When the hop of a host Nb atom into an adjacent Nb vacancy in cubic Nb3Al (triniobium aluminide) in Pm-3n (jump distance 3.18 Å, fractional displacement (-0.25, 0.5, -0.25)) is calculated with PBEsol + a wind-force scattering model (remark: the same calculation in r2SCAN missed its lab check; the lattice has imaginary phonons in one or more functionals; its sign is often wrong in transition metals), the K (= Z*w·ρ, j ∥ jump direction, negative along the electron flow) is -58 μΩ cm.
We ran ωB97M-V/C-PCM//B3LYP-D4 on the aqueous cleavage of the In-O bond of InF2(H2O)-OIn(OH)2(H2O) (a cluster model of In2O3) by HCl (3 further explicit waters, etchant at 1 mol/L, its parts already together, a path on which the metal first binds the new group) (remark: this method missed its lab check; includes the metal's uptake of water; the metal may hold too few waters; forms with a further bridge, which can be much lower, were left out) and found that its Gibbs energy change ΔG for forming the prereaction complex from the separated reactants at 25 °C is -140.9 kJ/mol, its G(TS1) − G(separated reactants) for In–Cl formation at 25 °C is -90.3 kJ/mol, its relative Gibbs energy ΔG of the intermediate (bond uncleaved, incoming non-water group bound to the metal, 25 °C, separated reactants as zero) is -156.2 kJ/mol, its G(TS2) − G(separated reactants) for the In–O bond-breaking step at 25 °C is -97.2 kJ/mol and its G_rel of the product complex (25 °C, reference: infinitely separated reactants) is -89.6 kJ/mol.
We ran a collision-limit estimate on ωB97M(2)//PBE0-D3(BJ) on the gas-phase reaction LaPh3 → LaPh2 + Ph (remark: not checked against measurements) and found that its upper-limit estimate of log10(k∞ / s⁻¹) at T = 200 °C is -17.1, its upper-limit estimate of log10(k∞ / s⁻¹) at T = 300 °C is -10.8 and its upper-limit estimate of log10(k∞ / s⁻¹) at T = 400 °C is -6.4.
We ran r²SCAN on Ru_i in amorphous Ti35Al15N50 (relaxation started from the biggest holes in the network, averaged over sites) (remark: a learned potential made the glass) and found that its electrons lost by Ru at its resting site (Bader analysis) is -0.45 e, its Ru Bader volume at the local minimum is 20.1 Å³, its atomic magnetic moment of Ru at a local energy minimum is 0.0 Bohr magnetons and its relaxed NN distance around Ru is 2.05 Å.